compound  symmetry  method  remark  total magnetic moment per atom [Bohr magnetons per atom]
BiCdO2Br  P21/m  r2SCAN+D4  -  0.00
ZnGa2Cl4 (zinc gallium chloride)  P2_1/c, monoclinic  r2SCAN+rVV10  -  0.00
K4Ti3Cl10  P21/c  r2SCAN+U  -  0.00
Ba2TiO4 (barium orthotitanate)  I4/mmm, tetragonal  r2SCAN+rVV10  -  0.00
Cu6Si (copper silicide)  Cmcm, orthorhombic  DFT (r2SCAN)  -  0.00
Cd9In14GeS32  R3m, rhombohedral  DFT (r2SCAN)  -  0.00
NaLaTi2O6 (sodium lanthanum titanate)  Cmcm, orthorhombic  DFT (r2SCAN)  -  0.00
KNa2As (potassium sodium arsenide)  Pmmn, orthorhombic  HSEsol  -  0.00
Li3TaO4 (lithium orthotantalate)  Pmn2_1, orthorhombic  DFT (r2SCAN)  -  0.00
Nb5Ge3 (niobium germanide)  I4/mcm, tetragonal  MS2  -  0.00
BaMn3(P2O7)2  P2_1/c, monoclinic  r2SCAN+U  the magnetic order is undecided  0.23
MgTh2N3  Immm  DFT (r2SCAN)  -  0.00
LaIr2B2  Fddd  DFT (r2SCAN)  -  0.00
Ni3Ga2Ge  P-3m1  DFT (r2SCAN)  -  0.00
LiBaAl3N4 (lithium barium aluminum nitride)  I4/m, tetragonal  DFT (r2SCAN)  -  0.00
Ca2Ga2O5 (calcium gallium oxide)  Ima2, orthorhombic  DFT (r2SCAN)  -  0.00